Compound  Space group  Theory  Density [g/cm³]  Mean distance to the nearest neighbour [Å]
GaBa4Ge7  P-6m2, No. 187  r2SCAN  5.560  2.873